Calculated properties

With transition-state theory on r2SCAN+rVV10, we obtain for the reaction [C2H3O2]* + Mo(PhEt)2 → [C2H3O2]Mo(PhEt)* + PhEt (Mo(PhEt)2 = bis(ethylbenzene)molybdenum) at a full inhibitor layer of acetic acid (bound by AcOH + OH* → C2H3O2* + H2O; 5.4 per nm²) on amorphous Al2O3 with 7.2 OH per 100 Å² of surface (1.11 nm² surface unit cell, gas-phase pressure of 10 Pa) (remark: not checked against measurements; an unconfirmed saddle; one patch of a glass that a learned potential made; the reference layer relaxed to a lower form; the slab has a lower form; with estimated vibrations) a log10 of the net rate per site in s⁻¹, ignoring competing reactions (150 °C) of -10.3, a log10 of the net rate per site in s⁻¹, ignoring competing reactions (250 °C) of -8.4 and a log10 of the net rate per site in s⁻¹, ignoring competing reactions (350 °C) of -7.3.
Calculations on the reaction [C2F3O2]* + MoO2Cl2 → Cl* + [C2F3O2]MoO2Cl* at a full inhibitor layer of CF3COOH (bound by CF3COOH → C2O2F3* + ½ H2; 5.6 per nm²) on TiN (100), bare (1.78 nm² surface unit cell, gas-phase pressure of 10 Pa) with transition-state theory on optB88-vdW//r2SCAN+rVV10 (remark: not checked against measurements; from a constrained structure, not a true saddle; the final products' energy is unknown; with estimated vibrations) yield a log10 of the net rate per site in s⁻¹, ignoring competing reactions (250 °C) of -33.7, a log10 of the net rate per site in s⁻¹, ignoring competing reactions (400 °C) of -26.7 and a log10 of the net rate per site in s⁻¹, ignoring competing reactions (550 °C) of -22.1.
Calculations on the reaction O-[C4H12NSi]* + Hf(NMe2)4 → O-Hf(NMe2)3* + [C4H12NSi]NMe2 (Hf(NMe2)4 = tetrakis(dimethylamido)hafnium) at a full inhibitor layer of bis(dimethylamino)dimethylsilane (bound by SiMe2(NMe2)2 + H* → SiC4H12N* + C2H7N; 2.0 per nm²), less one molecule per cell, on β-Si3N4(0001) with 6.0 OH and 6.0 NH per nm² (1.50 nm² cell, gas at 10 Pa) with transition-state theory on rev-vdW-DF2//r2SCAN+rVV10 (remark: not checked against measurements; a structure isn't fully relaxed; an upper limit; from a constrained structure, not a true saddle; the final products' energy is unknown; the slab has a lower form; the true top may be higher; with estimated vibrations) yield a log10 of the net rate per site in s⁻¹, ignoring competing reactions (150 °C) of -15.5, a log10 of the net rate per site in s⁻¹, ignoring competing reactions (250 °C) of -13.3 and a log10 of the net rate per site in s⁻¹, ignoring competing reactions (350 °C) of -11.8.
Calculations on the reaction [C4H9S]* + TiCl4 → Cl* + [C4H9S]TiCl3 at a full inhibitor layer of butanethiol (bound by BuSH → C4H9S* + ½ H2; 5.7 per nm²) on bare Ru(0001) (1.57 nm² cell, gas at 10 Pa) with transition-state theory on r2SCAN+rVV10 (remark: not checked against measurements; from a constrained structure, not a true saddle; the separated products may be too high; the top may be a constrained point on the way into the layer; with estimated vibrations) yield a log10 of the net rate per site in s⁻¹, ignoring competing reactions (150 °C) of -22.7, a log10 of the net rate per site in s⁻¹, ignoring competing reactions (250 °C) of -18.4 and a log10 of the net rate per site in s⁻¹, ignoring competing reactions (350 °C) of -15.5.